Computed values

cubic perovskite CsMgCl3 [Pm-3m] by HSE → E_form -2.0 eV/atom
AgPS [Pnma, orthorhombic] by HSE → E_form -0.2 eV/atom
W2MoS6 [Cm, monoclinic] by r2SCAN+rVV10 → E_form -1.0 eV/atom
YGaF6 [Fm-3m, cubic] by RPA@r2SCAN → E_form -3.6 eV/atom